Simulation summary

Within TASK, an S vacancy near the interface of amorphous HfO2 on monolayer MoS2 (1.5 Å into the monolayer MoS2 from interface 2, at a site bonded to 3 Mo) (remark: one site in one model; shallow levels aren't counted; a broken-symmetry spin state) is found to have a stable defect charge at E_F = E_V of 1L-MoS2 of 1 e and an energetically most favourable defect charge with the Fermi level at the CB edge of a single MoS2 layer of -1 e.